DFT results

- Cu (space group Fm-3m), atomic Br adsorbate on the (111)-oriented surface, surface: vicinal (332) (unreconstructed), step: B (close-packed, triangular microfacet), terrace width: 11.7 Å, coverage: 1 Br/7.6 Å of step, site: mid-terrace hcp hollow, coordination: 3 Cu_terrace: PBEsol height h above the ideal (unrelaxed) terrace 1.96 Å, shortest Br-Cu interatomic distance 2.47 Å
- W (space group Im-3m), solute Mn on the (110) surface, unreconstructed, with the step along [1-11], on the vicinal (5 4 -1) surface with terraces 11.6 Å wide, one Mn per 8.2 Å of step, with Mn as an adatom on the terrace: PBEsol height h above the ideal (unrelaxed) terrace 1.83 Å, shortest Mn-W interatomic distance 2.47 Å
- RuAl (space group Pm-3m), atomic F adsorbate on the (110)-oriented surface, stepped (5 4 -1) surface without reconstruction, 10.9 Å terraces, step edges parallel to [1-11], one F for every 10.3 Å of step, at the terrace center and 1-fold coordinated by terrace Al: PBEsol height h above the ideal (unrelaxed) terrace 1.50 Å, shortest F-Al interatomic distance 1.78 Å